Calculated properties

Task: estimate the LAK on r²SCAN geometries result for an O atom (bonded to 2 In and 1 Ga; 3.71 Å from the defect) at an O vacancy (charge +2; the missing O was bonded to 1 In and 2 Ga; nearest metals In at 1.8 Å, Ga at 1.9 Å, Ga at 2.2 Å, Ga at 3.5 Å and Zn at 3.7 Å) in amorphous oxide with a metal composition of In:Ga:Zn = 1:2:1 (remark: such values missed their lab check; a learned potential made the glass; includes a lasting rearrangement of the glass).
Answer: ¹⁷O quadrupole coupling constant (C_Q) 4.70 MHz

Q: What does r²SCAN give for an O atom (bonded to 2 In and 2 Ga; 3.81 Å from the defect) at an O vacancy holding one H (charge +1; as H on metal; the missing O was bonded to 4 In; nearest metals In at 2.1 Å, In at 2.3 Å, In at 2.3 Å, In at 2.5 Å and Ga at 3.5 Å) in amorphous oxide with a metal composition of In:Ga:Zn = 3:1:2 (remark: such values missed their lab check; a learned potential made the glass)?
A: The ¹⁷O quadrupole coupling constant (C_Q) is 3.76 MHz and the asymmetry parameter of the nuclear quadrupole interaction is 0.50.

Task: estimate the r²SCAN result for an O atom (bonded to 2 In and 1 Ga; 2.72 Å from the defect) at interstitial H (charge +1; as a hydroxyl; nearest metals Ga at 2.5 Å, In at 2.6 Å, Zn at 2.7 Å, Ga at 2.9 Å and Ga at 3.3 Å) in amorphous oxide with a metal composition of In:Ga:Zn = 1:3:2 (remark: such values missed their lab check; a learned potential made the glass).
Answer: ¹⁷O quadrupole coupling constant (C_Q) 5.55 MHz and asymmetry parameter of the nuclear quadrupole interaction 0.46

Task: estimate the r²SCAN result for an O atom (bonded to 1 In, 2 Ga and 1 Zn; 3.96 Å from the defect) at interstitial H (charge -1; as a hydroxyl; nearest metals In at 2.5 Å, Ga at 2.6 Å, In at 2.8 Å, In at 2.8 Å and Zn at 2.9 Å) in low-density amorphous InGaZnO₄ (5.53 g/cm³) (remark: such values missed their lab check; a learned potential made the glass; it may ionize in a larger cell; metals trap two of the electrons, and in HSE06 such forms are almost never as stable as charge +1).
Answer: ¹⁷O quadrupole coupling constant (C_Q) 1.49 MHz and asymmetry parameter of the nuclear quadrupole interaction 0.70

Task: estimate the LAK on r²SCAN geometries result for an O atom (bonded to 2 In and 2 Zn; 3.90 Å from the defect) at an O vacancy holding two H (charge +2; as one H on metal and a hydroxyl; the missing O was bonded to 3 In and 1 Zn; nearest metals Zn at 1.9 Å, In at 2.0 Å, In at 2.3 Å, In at 2.9 Å and Zn at 3.7 Å) in amorphous oxide with a metal composition of In:Ga:Zn = 1:1:2 (remark: such values missed their lab check; a learned potential made the glass; the sign means little, as η is near 1).
Answer: ¹⁷O quadrupole coupling constant (C_Q) -1.84 MHz

Task: estimate the r²SCAN result for an O atom (bonded to 1 Ga and 3 Zn at 1.84 to 2.49 Å) in amorphous oxide with a metal composition of In:Ga:Zn = 2:1:1 (defect-free quenched configuration #3) (remark: such values missed their lab check; a learned potential made the glass).
Answer: ¹⁷O quadrupole coupling constant (C_Q) 4.35 MHz and asymmetry parameter of the nuclear quadrupole interaction 0.54

Task: estimate the r²SCAN result for an O atom (bonded to 3 In and 1 Zn; to 4 In without the defect; 2.44 Å from the defect) at an O vacancy holding two H (charge 0; as two H on metals; the missing O was bonded to 4 In; nearest metals In at 2.1 Å, In at 2.1 Å, In at 2.3 Å, In at 2.5 Å and In at 3.5 Å) in amorphous oxide of In and Zn in the atomic ratio 1:1 (remark: such values missed their lab check; a learned potential made the glass; includes a lasting rearrangement of the glass).
Answer: ¹⁷O quadrupole coupling constant (C_Q) 2.59 MHz and asymmetry parameter of the nuclear quadrupole interaction 0.84

Task: estimate the r²SCAN result for an O atom (bonded to 2 In and 2 Zn; to 2 In and 1 Zn without the defect; 2.55 Å from the defect) at an O vacancy holding one H (charge +1; as H on metal; the missing O was bonded to 1 In and 3 Zn; nearest metals Zn at 2.0 Å, Zn at 2.1 Å, Zn at 2.4 Å, In at 2.5 Å and In at 3.0 Å) in amorphous oxide with a metal composition of In:Ga:Zn = 3:1:1 (remark: such values missed their lab check; a learned potential made the glass; the sign means little, as η is near 1).
Answer: ¹⁷O quadrupole coupling constant (C_Q) 4.02 MHz and asymmetry parameter of the nuclear quadrupole interaction 0.91

Q: What does r²SCAN give for an O atom (bonded to 1 In and 3 Zn; 3.07 Å from the defect) at an O vacancy holding one H (charge -1; as H on metal; the missing O was bonded to 2 In, 1 Ga and 1 Zn; nearest metals In at 2.1 Å, Zn at 2.1 Å, Ga at 2.1 Å, In at 2.2 Å and Zn at 3.3 Å) in amorphous oxide with a metal composition of In:Ga:Zn = 2:1:3 (remark: such values missed their lab check; a learned potential made the glass; metals trap two of the electrons, and in HSE06 such forms are almost never as stable as charge +1; includes a lasting rearrangement of the glass)?
A: The ¹⁷O quadrupole coupling constant (C_Q) is 1.75 MHz and the asymmetry parameter of the nuclear quadrupole interaction is 0.67.

Task: estimate the LAK on r²SCAN geometries result for an O atom (bonded to 1 Ga and 3 Zn; 2.65 Å from the defect) at interstitial H (charge -1; as H on metal; nearest metals Zn at 1.7 Å, Zn at 1.7 Å, Ga at 2.6 Å, Zn at 2.7 Å and Ga at 3.0 Å) in amorphous In-Ga-Zn oxide (In:Ga:Zn = 1:3:6) (remark: such values missed their lab check; a learned potential made the glass; usually not the lowest form at this charge).
Answer: ¹⁷O quadrupole coupling constant (C_Q) -3.08 MHz

Task: estimate the r²SCAN result for an O atom (bonded to 3 In; 3.88 Å from the defect) at interstitial H (charge -1; as H on metal; nearest metals Zn at 1.6 Å, In at 2.1 Å, In at 3.1 Å, In at 3.6 Å and Zn at 3.6 Å) in amorphous oxide of In and Zn in the atomic ratio 2:1 (remark: such values missed their lab check; a learned potential made the glass; usually not the lowest form at this charge; the sign means little, as η is near 1).
Answer: ¹⁷O quadrupole coupling constant (C_Q) -4.52 MHz and asymmetry parameter of the nuclear quadrupole interaction 0.97

Task: estimate the r²SCAN result for an O atom (bonded to 1 In, 1 Ga and 2 Zn; 3.21 Å from the defect) at an O vacancy holding one H (charge -1; as H on metal; the missing O was bonded to 2 In and 2 Ga; nearest metals In at 1.5 Å, Zn at 1.7 Å, In at 2.3 Å, Ga at 2.8 Å and Ga at 3.7 Å) in amorphous oxide with a metal composition of In:Ga:Zn = 4:2:3 (remark: such values missed their lab check; a learned potential made the glass; metals trap two of the electrons, and in HSE06 such forms are almost never as stable as charge +1).
Answer: ¹⁷O quadrupole coupling constant (C_Q) 3.44 MHz and asymmetry parameter of the nuclear quadrupole interaction 0.46

Q: What does LAK on r²SCAN geometries give for an O atom (bonded to 3 In and 1 Ga; 3.10 Å from the defect) at an O vacancy holding two H (charge 0; as two H on metals; the missing O was bonded to 2 In, 1 Ga and 1 Zn; nearest metals Ga at 2.0 Å, In at 2.4 Å, Zn at 2.4 Å, In at 2.5 Å and In at 3.2 Å) in amorphous In-Ga-Zn oxide (In:Ga:Zn = 4:1:1) (remark: such values missed their lab check; a learned potential made the glass)?
A: The ¹⁷O quadrupole coupling constant (C_Q) is 3.19 MHz.

Q: What does HSE06 on r²SCAN geometries give for an O atom (bonded to 3 Ga; 3.56 Å from the defect) (the lower in coupling of 2 such) at an O vacancy holding two H (charge 0; as two H on metals; the missing O was bonded to 3 Ga; nearest metals Ga at 1.8 Å, Ga at 1.8 Å, Ga at 2.5 Å, Ga at 3.1 Å and Ga at 3.5 Å) in Ga₂O₃ (amorphous) (remark: such values missed their lab check; a learned potential made the glass)?
A: The ¹⁷O quadrupole coupling constant (C_Q) is 4.48 MHz.

Task: estimate the LAK on r²SCAN geometries result for an O atom (bonded to 3 In and 1 Zn; 3.98 Å from the defect) at an O vacancy holding two H (charge 0; as two H on metals; the missing O was bonded to 3 In and 1 Zn; nearest metals In at 2.1 Å, In at 2.2 Å, Zn at 2.3 Å, In at 3.1 Å and In at 3.2 Å) in amorphous oxide with a metal composition of In:Ga:Zn = 10:1:1 (remark: such values missed their lab check; a learned potential made the glass; the sign means little, as η is near 1).
Answer: ¹⁷O quadrupole coupling constant (C_Q) 1.35 MHz

Task: estimate the LAK on r²SCAN geometries result for an O atom (bonded to 3 Ga; 2.04 Å from the defect) at an O vacancy holding two H (charge +2; as one H on metal and a hydroxyl; the missing O was bonded to 3 Ga; nearest metals Ga at 1.6 Å, Ga at 2.0 Å, Ga at 2.3 Å, Zn at 3.1 Å and Ga at 3.2 Å) in amorphous oxide of Ga and Zn in the atomic ratio 2:1 (remark: such values missed their lab check; a learned potential made the glass).
Answer: ¹⁷O quadrupole coupling constant (C_Q) 4.87 MHz